Simulation summary

Within rev-vdW-DF2, I transfer to the surface (SiH2I2* → SiH2I* + I*) on the Si-terminated Mo3Si(110) slab with a preadsorbed Cl layer of 8.9 atoms nm⁻² (1.35 nm² cell) (remark: the layer rearranges into a higher form than its reference, and a lower one may exist) is found to have a Si-I separation at the saddle point for the dissociating bond of 2.82 Å, an absolute value of the transition-state imaginary frequency, frozen slab of 112 cm^-1, a Bader charge on the adsorbate in the transition state (net) of 0.10 e and a zero-point energy correction to the forward activation energy of -0.03 eV.